Calculated properties

## Na₂TiO₃ (sodium titanium oxide) (No. 15)
r2SCAN+rVV10 results
formation energy: -2.62 eV/atom
experiment: Na2TiO3 (phase not stated): formation enthalpy = -1576.1 kJ/mol (298 K)

## K2BaCdAs2 (Pmc21)
r2SCAN results
formation energy: -0.81 eV/atom